Calculated properties

Ge1 Pd1 Zr1 (Pnma, #62), r2SCAN-relaxed structure, b < a < c
functional: GGA-PBEsol
remark: its Fermi surface is small, so slight doping could change this greatly
ballistic-limit conductance per cross-sectional area, current crossing the (111) plane: 0.0525 ×10¹⁵ S/m²

a-InGaZnO4 (low density, 5.24 g/cc), In atom (bonded to 5 O; 3.60 Å from the defect) at an O vacancy holding two H (charge +2; as one H on metal and a hydroxyl; the missing O was bonded to 2 Ga and 1 Zn; nearest metals Ga at 1.9 Å, Ga at 1.9 Å, Zn at 2.6 Å, In at 3.6 Å and Ga at 3.8 Å)
functional: r²SCAN
remark: not checked against measurements; a learned potential made the glass; without the cell's charged background, about 0.2 eV higher per unit of positive charge; with the core hole its sign may differ
initial-state contribution to the In 1s binding energy shift from the average over In atoms in the defect-free film: 0.10 eV
In 1s binding energy shift in the initial-state approximation, relative to the same atom without the defect: -0.23 eV

bare Mo(110), reaction MoO2Cl2 → MoO2Cl* + Cl* at a full inhibitor layer of 3-hexyne (bound by hexyne → C6H9* + ½ H2; 3.3 per nm²), less one molecule per cell,, 1.54 nm² cell
functional: r²SCAN+rVV10
remark: an unconfirmed saddle
Bader net atomic charge of the reacting Cl at the saddle point: -0.63 e

elementary step BC* → C* + B* over Ir(211)
functional: rev-vdW-DF2
remark: not checked against measurements
reaction energy with each species adsorbed separately: -0.31 eV

wurtzite-type Al0.67Sc0.33N with indium substituted on 16.7% of the cation sites, no applied stress, one SQS realization with cell contents Al24Sc16In8N48, uniformly poled (one domain)
functional: r²SCAN+rVV10
remark: this method missed its lab check
piezoelectric charge coefficient (d33): 20.5 pm/V
piezoelectric charge coefficient (d31): -7.8 pm/V
piezoelectric charge coefficient (d15): -3.2 pm/V
thin-film piezoelectric coefficient d33,f along c, substrate-clamped: 10.98 pm/V

Cu(CF3C(O)CC(CF3)O)(hfac) adsorbed on Cu(111), hfac: hexafluoroacetylacetonate
functional: optB88-vdW//rev-vdW-DF2
remark: the same calculation in rev-vdW-DF2 missed its lab check
E_f [Cu(s)/H2O(g)/CH4(g)/HF(g)/H2(g) references]: 18.52 eV

amorphous SiO2 with 4.1 OH per nm², reaction [C4H9O3P]H* + MoF6 → [C4H9O3P]MoF5* + HF at a full inhibitor layer of butylphosphonic acid (bound by BuPO3H2 + OH* → PC4H10O3* + H2O; 3.4 per nm²), 1.45 nm² cell, gas at 10 Pa
functional: transition-state theory on r²SCAN+rVV10
remark: not checked against measurements; from a constrained structure, not a true saddle; one patch of a glass that a learned potential made; the products lie above the transition state; the slab has a lower form; the top may be a constrained point on the way into the layer; with estimated vibrations
Arrhenius activation energy at 400 °C, relative to the adsorbed state: 1.03 eV
log₁₀ of the Arrhenius prefactor for the surface reaction starting from the adsorbed state, in s⁻¹, at 400 °C: 13.2
log10(k/s⁻¹) from the adsorbed state at 400 °C: 5.6
decadic logarithm of the reaction probability per incident molecule at 400 °C: -4.9

gas-phase dissociative ionization e⁻ + SnMe(CF3) → SnMe⁺ + CF3 + 2 e⁻
functional: CCSD(T)//ωB97X-D3(BJ)
remark: not checked against measurements
thermochemical reaction threshold ΔE(0 K): 9.28 eV

CuAl2 (I4/mcm), interstitial O, under 1 bar each of H2O and H2, if no compound forms
functional: PBEsol on rescaled r²SCAN geometries
remark: not checked against measurements; beyond the dilute limit, so only a formal value
log10 of the oxygen solubility (atoms per host atom) at 100 °C: 14.9
log10 of the oxygen solubility (atoms per host atom) at 400 °C: 7.2
log10 of the oxygen solubility (atoms per host atom) at 800 °C: 3.7

clean W(110) surface, reaction Ta(NtBu)(NMe2)3 → C10H26N4Ta* + H* (by C-H scission; Ta(NtBu)(NMe2)3 = (tert-butylimido)tris(dimethylamido)tantalum), 1.13 nm² supercell, gas pressure 10 Pa
functional: transition-state theory on r²SCAN+rVV10
remark: this method missed its lab check on sticking probabilities; with estimated vibrations
log10 of the net rate per site in s⁻¹ at 150 °C, ignoring competing reactions: 4.1
log10 of the net rate per site in s⁻¹ at 250 °C, ignoring competing reactions: 4.1
log10 of the net rate per site in s⁻¹ at 350 °C, ignoring competing reactions: 4.0
log10 of the net rate per site in s⁻¹ at 450 °C, ignoring competing reactions: 4.0

amorphous In-Ga-Zn oxide (In:Ga:Zn = 5:1:3), O atom (neighbours In at 2.12 Å (which has 5 O), In at 2.13 Å (5 O), In at 2.28 Å (5 O), In at 2.45 Å (5 O); 2.85 Å from the defect) at an O vacancy (charge +1; the missing O was bonded to 2 In, 1 Ga and 1 Zn; nearest metals In at 2.1 Å, Zn at 2.3 Å, In at 2.6 Å, In at 3.2 Å and Ga at 3.2 Å)
functional: HSE06 on r²SCAN geometries
remark: not checked against measurements; a learned potential made the glass; it may ionize in a larger cell; this form is never the stable one in HSE06
¹⁷O a_iso: -65.2 MHz
principal value of A(¹⁷O) with the smallest magnitude: -58.7 MHz
¹⁷O hyperfine coupling Ayy (intermediate-magnitude principal value): -59.0 MHz
¹⁷O hyperfine principal value (largest in magnitude): -77.9 MHz

Si(100)-(2×1), with one Cl on each dimer atom, then modified (Cl replaced by F: 3.4 per nm²), recoil ejection of SiF from the surface, kick along the outward normal to the group SiF as a whole, which has 3 Si-Si bonds to the surface and whose Si lies 1.93 Å below the highest atom, 1.18 nm² cell at 0 K, one trajectory after a recoil of 8.091 eV
functional: r²SCAN molecular dynamics
net potential-energy increase ΔEp after 112.05 fs: 6.41 eV
net potential-energy increase ΔEp after 141.48 fs: 6.61 eV

aqueous-phase Si–O bond scission by HF + H3O⁺ in the SiO2 model cluster SiF3-OSi(OH)2F, explicit solvation by 3 extra waters, 1 molar etchant in preassociated form, associative channel
functional: r²SCAN-D4/SMD//B3LYP-D4
remark: this method missed its lab check; in ωB97M-V/SMD it lies below a neighboring minimum, so is no barrier from that side
ΔG‡ for H transfer via TS3 measured from the separated reactants at 25 °C: 16.2 kJ mol⁻¹
free energy of the Si–O bond-breaking transition state TS4 relative to the isolated reactants at 25 °C: 33.7 kJ mol⁻¹

polar orthorhombic (Pca21) HfO2 with Si on 6.25% of the cation sites, stress-free, one quasi-random Hf30Si2O64 cell
functional: r²SCAN+rVV10
effective coordination number of silicon: 5.3
average bond length of Si: 1.798 Å
effective coordination number of hafnium: 6.4
average bond length of Hf: 2.115 Å
effective coordination number of oxygen: 3.1
average bond length of O: 2.080 Å

H at the (20-21)[1-210] symmetric tilt grain boundary in hcp Ru, interstitial, 4.18 solute atoms per nm²
functional: r²SCAN + Landauer transport
remark: this method missed its lab check on pure metals' clean boundaries; may not be converged
ΔγGB (specific resistance change from the clean GB): 0.018 fΩ m²
ASR (area-specific resistance): 0.484 fΩ m²
1 − T̄ (T̄ = mean electron transmission probability): 42.1 %
G/A (Landauer): 0.8701 ×10¹⁵ S/m²

cleavage of fluorine from surface-bound NbF4, with NbF3 and F both staying adsorbed, on NbSi2(10-12) terminated by silicon
functional: RPBE//rev-vdW-DF2
remark: this method puts whole depositions too far uphill; the surface itself rearranges
reaction energy with each species adsorbed separately: 0.03 eV

gaseous (2,4-dimethylpentadienyl)(ethylcyclopentadienyl)ruthenium (Ru(EtCp)(dmpd)), Ru atom (bonded to 10 C), free molecule
functional: PBEsol ΔSCF on r²SCAN+rVV10 geometries
remark: its lab check passed, but lacked some of these elements; less sure for a transition metal in a compound
core-level Ru 3d5/2 binding-energy shift (relative to Ru bonded to 10 C in gaseous RuCp2): -0.18 eV

Pd1 Y1 Zn1 (P-62m, #189), after r2SCAN structural relaxation
functional: GGA-PBEsol
a-axis ρ₀λ figure of merit in the constant-mean-free-path approximation: 19.0 ×10⁻¹⁶ Ω m²
ρ₀λ product along c (constant mean free path approximation): 9.24 ×10⁻¹⁶ Ω m²
ρ×λ figure of merit (constant mean free path, from the isotropic average of the conductivity tensor): 14.1 ×10⁻¹⁶ Ω m²

interstitial O in a non-crystalline In-Ga-Zn mixed oxide (In:Ga:Zn = 3:1:1 by moles of metal), at a site where it rests at charge 0 as a peroxide ion, with O bonded to Zn at 2.01 Å, Zn at 2.01 Å, Zn at 2.09 Å, and O bonded to Zn at 1.95 Å, In at 2.42 Å, Zn at 2.46 Å
functional: HSE06 (relaxed in HSE06)
remark: a learned potential made the glass; not checked against measurements, and a related check on crystals missed; one site in one model
correlation energy U including structural relaxation: -0.80 eV

amorphous In-Ga-Zn oxide (In:Ga:Zn = 4:2:3), O atom (bonded to 3 In and 1 Zn; 3.49 Å from the defect) at an O vacancy (charge +2; the missing O was bonded to 1 In, 2 Ga and 1 Zn; nearest metals In at 2.2 Å, Ga at 2.2 Å, Ga at 2.4 Å, Zn at 3.1 Å and Ga at 3.2 Å)
functional: LAK on r²SCAN geometries
remark: such values missed their lab check; a learned potential made the glass; the structure isn't a minimum in HSE06
electric quadrupole coupling constant C_Q of the O-17 nucleus: 2.53 MHz

monoclinic HfO2 (P2_1/c, #14), substitutional iridium on the hafnium site, spin magnetic moments of 1 and 0 μB in charge states 0 and -1, respectively
functional: HISS
remark: the host also self-traps holes; such values missed their lab check
classical (Franck-Condon) emission energy for radiative hole capture at charge -1: 2.19 eV
vertical optical ionization energy, hole to the valence band, initial charge state 0: 4.03 eV

Hf0.5Zr0.5O2 in the tetragonal P42/nmc structure with La replacing 12.5% of the cations and F replacing 6.25% of the anions, zero pressure, one Hf14Zr14La4O60F4 SQS
functional: r²SCAN+rVV10
remark: the tetragonal cell is distorted, and is tetragonal only on average
average Bader charge per La atom: 2.16 e
average Bader charge per Hf atom: 2.73 e
average Bader charge per Zr atom: 2.70 e
average Bader charge per O atom: -1.36 e
average Bader charge per F atom: -0.81 e

H_i defect in amorphous In-Ga oxide, cation ratio In:Ga = 2:1, 180-atom supercell, sample 3, EF at the CBM, referenced to ½H2
functional: HISS
remark: a learned potential made the glass; not checked against measurements; includes a lasting rearrangement of the glass
energy of formation at the most favourable site as a hydroxyl group with two neighbouring trapped electrons (charge -1): 0.11 eV

clean α-Al2O3(0001) surface, surface Al atom (bonded to 6 O; 0.7 Å below the adsorbate-free surface's top heavy atom) beside the adsorbed product of the step Hf(NEtMe)4 → Hf(NEtMe)3* + NEtMe*, adsorbate coverage of 0.73 per nm²
functional: r²SCAN ΔSCF on r²SCAN+rVV10 geometries
remark: its lab check passed, but had no case like this; its calibration, in a metal, may not carry over; the product may have lower forms
Al 2p3/2 core-electron binding energy (CEBE) from the adsorbate-free substrate's vacuum level on a scale anchored to one measured line: 78.57 eV